Simulation summary

At the r²SCAN+rVV10 level, C$_{16}$H$_{20}$Cl$_{2}$NiO$_{10}$ (space group P$\bar{1}$) shows an average partial charge on nickel by Bader partitioning of 1.38 e, an average partial charge on hydrogen by Bader partitioning of 0.30 e, an average partial charge on carbon by Bader partitioning of 0.35 e, an average partial charge on oxygen by Bader partitioning of -1.24 e and an average partial charge on chlorine by Bader partitioning of -0.25 e.

According to r²SCAN+U+rVV10, CrAgCsCl$_{6}$ (space group C2) has a net magnetization of 0.00 μB per atom.

At the r2SCAN meta-GGA level, Al$_{12}$Ni$_{6}$Ba (space group R$\bar{3}$m) shows a heat of formation of -0.48 eV atom⁻¹.

According to r2SCAN meta-GGA, Ag$_{2}$SeF$_{6}$ (space group P4$_{2}$/mnm) has an avg. Bader vol. (Ag) of 20.6 Å³, an avg. Bader vol. (Se) of 9.7 Å³ and an avg. Bader vol. (F) of 15.3 Å³.